Computed values

At the DFT-r2SCAN level, Ca8MnSi2O14 [C2] shows a largest spin moment on one atom of 2.830 μB.
According to DFT-PBEsol, Zn4TeSe2S [P-42m] has a computed band gap of 1.00 eV.
According to DFT-PBE, ordered PbTe0.5S0.5 [P-4m2] (remark: doubtful: the gap is so narrow that the bands may be inverted) has an electron effective mass of 0.40 m_e.
According to PET-OMat-S+D3(BJ) (machine-learned potential), RbCuTiN2 [P-4m2] (-0.8% (110) biaxial strain) has a volume of 16.2 Å³/atom.